Simulation summary

Q: What does r2SCAN meta-GGA give for Au4 Mg1 Zn5 (C2/m, monoclinic)?
A: The hyperbolic bandwidth is 0.00 eV and the average interband ε₂ between 800 and 2500 nm is 45.